Computed values

Calculations on MnMoV2 in P4/mmm with LDA (VWN) (remark: doubtful: it includes the strain energy of another functional's geometry) yield an energy of mixing from VMo and VMn in the Pm-3m structure of 57.66 meV/atom.